Calculated properties

Q: What does DFT-r2SCAN give for Zr4Pt2NiPd (#1) (ordering with P1 symmetry, 56% of pairs unlike)?
A: The density ρ is 10.33 g/cm³, the mean nearest-neighbour distance is 2.733 Å, the unit cell dimension a is 6.893 Å, the lattice parameter b is 7.693 Å and the unit-cell parameter c is 9.391 Å.

Task: estimate the DFT-PBEsol result for AgCr4MnSe8 (F-43m) (-0.8% biaxial strain in the (001) plane).
Answer: density ρ 5.794 g/cm³, mean nearest-neighbour distance 2.463 Å, minimum first-shell coordination distance d_min of Ag 2.509 Å, longest Ag–neighbour distance in the first coordination sphere 2.509 Å and relative change in the (001) interplanar spacing 1.035 %

Task: estimate the r²SCAN+rVV10 result for PdPtSn2S6 (#8).
Answer: density ρ 5.189 g/cm³, mean nearest-neighbour distance 2.365 Å, unit cell dimension a 14.82 Å, lattice parameter b 3.592 Å, unit-cell parameter c 9.301 Å and conventional unit cell angle β 109.0 deg

Q: What does DFT-PBEsol give for SrNdPd2As2 (#44)?
A: The density ρ is 7.568 g/cm³, the mean nearest-neighbour distance is 2.694 Å, the unit cell dimension a is 4.262 Å, the lattice parameter b is 16.45 Å, the unit-cell parameter c is 7.441 Å and the average distance from the Nd site to its 12 nearest neighbors is 3.202 Å.

Q: What does DFT-PBEsol give for Fe9Al3O2 (#164)?
A: The density ρ is 6.730 g/cm³, the mean nearest-neighbour distance is 2.060 Å, the unit cell dimension a is 5.230 Å, the unit-cell parameter c is 6.411 Å and the mean first-shell distance ⟨R⟩ for the Fe site is 1.906 Å.

Task: estimate the rev-vdW-DF2 result for HfWSnS6 (#8).
Answer: density ρ 5.802 g/cm³, mean nearest-neighbour distance 2.461 Å, unit cell dimension a 13.03 Å, lattice parameter b 3.506 Å, unit-cell parameter c 8.672 Å and conventional unit cell angle β 103.3 deg

Q: What does DFT-r2SCAN give for CdIn2GeSb4 (#121)?
A: The density ρ is 5.601 g/cm³, the mean nearest-neighbour distance is 2.730 Å, the unit cell dimension a is 6.482 Å, the unit-cell parameter c is 12.73 Å and the average distance from the Sb site to its 4 nearest neighbors is 2.791 Å.

Q: What does DFT-r2SCAN give for CuZnP2O7 (#12) (remark: not the ground state)?
A: The density ρ is 4.229 g/cm³, the mean nearest-neighbour distance is 1.603 Å, the unit cell dimension a is 9.535 Å, the lattice parameter b is 8.184 Å, the unit-cell parameter c is 6.709 Å and the conventional unit cell angle β is 114.7 deg.